Computed values

| Compound | Case | Theory | Remark | Result |
|---|---|---|---|---|
| amorphous InGaZnO4 of low density (4.75 g/cm³) | O atom (neighbours Ga at 1.80 Å (which has 4 O), Zn at 1.90 Å (4 O), Zn at 2.01 Å (4 O); 1.72 Å from the defect) at an O vacancy (charge +2; the missing O was bonded to 1 In, 1 Ga and 1 Zn; nearest metals Zn at 1.7 Å, In at 2.3 Å, Ga at 2.3 Å, Ga at 3.3 Å and Zn at 3.5 Å), 1 eV broadening, energy scale calibrated to ZnO's measured peak | LAK with a full core hole on r2SCAN geometries | such values missed their lab check; a learned potential made the glass | O K-edge onset energy (σ = 0.25 Mb) 531.71 eV; O K-edge XAS centroid (528–548 eV) 538.44 eV; photon energy of the 1st of 2 absorption maxima at the oxygen K edge 534.6 eV; energy of the 2nd of 2 maxima in the oxygen K-edge X-ray absorption spectrum 546.0 eV |
| amorphous multicomponent oxide with In, Ga and Zn cations in a mole ratio of 5:1:3 | O atom (neighbours Ga at 1.84 Å (which has 4 O), Zn at 1.94 Å (4 O), In at 2.08 Å (5 O); 3.46 Å from the defect) at an O vacancy (charge +2; the missing O was bonded to 3 In and 1 Zn; nearest metals Zn at 2.1 Å, In at 2.5 Å, In at 2.8 Å, In at 2.9 Å and Zn at 3.2 Å), 1 eV broadening, energies calibrated against the measured ZnO peak | LAK with a full core hole on r2SCAN geometries | such values missed their lab check; a learned potential made the glass; includes a lasting rearrangement of the glass | O K-edge onset energy (σ = 0.25 Mb) 532.17 eV; O K-edge XAS centroid (528–548 eV) 538.37 eV; photon energy of the 1st of 2 absorption maxima at the oxygen K edge 535.1 eV; energy of the 2nd of 2 maxima in the oxygen K-edge X-ray absorption spectrum 544.4 eV |
| amorphous multicomponent oxide with In, Ga and Zn cations in a mole ratio of 1:3:6 | O atom (of a hydroxyl; neighbours Zn at 2.08 Å (which has 5 O), Zn at 2.15 Å (5 O), In at 2.32 Å (6 O); H at 0.966 Å; 0.97 Å from the defect) at interstitial H (charge +1; as a hydroxyl; nearest metals Zn at 2.5 Å, Zn at 2.5 Å, Zn at 2.5 Å, In at 2.6 Å and Zn at 3.1 Å), 1 eV broadening, energies calibrated against the measured ZnO peak | r2SCAN with half a core hole | such values missed their lab check; a learned potential made the glass | O K-edge onset energy (σ = 0.25 Mb) 533.25 eV; O K-edge XAS centroid (528–548 eV) 540.12 eV; photon energy of the 1st of 3 absorption maxima at the oxygen K edge 535.5 eV; energy of the 2nd of 3 maxima in the oxygen K-edge X-ray absorption spectrum 539.2 eV; energy of the 3rd of 3 absorption maxima at the oxygen K edge 544.3 eV |
| amorphous multicomponent oxide with In, Ga and Zn cations in a mole ratio of 2:1:2 | O atom (of a hydroxyl; neighbours In at 2.12 Å (which has 6 O), Zn at 2.15 Å (5 O), In at 2.34 Å (6 O); H at 1.005 Å; 1.0 Å from the defect) at interstitial H (charge +1; as a hydroxyl; nearest metals In at 2.5 Å, In at 2.7 Å, In at 2.8 Å, Zn at 2.8 Å and In at 2.9 Å), 1 eV broadening, energies calibrated against the measured ZnO peak | LAK with a full core hole on r2SCAN geometries | such values missed their lab check; a learned potential made the glass; includes a lasting rearrangement of the glass | O K-edge onset energy (σ = 0.25 Mb) 532.91 eV; O K-edge XAS centroid (528–548 eV) 539.66 eV; photon energy of the 1st of 3 absorption maxima at the oxygen K edge 534.5 eV; energy of the 2nd of 3 maxima in the oxygen K-edge X-ray absorption spectrum 536.7 eV; energy of the 3rd of 3 absorption maxima at the oxygen K edge 539.5 eV |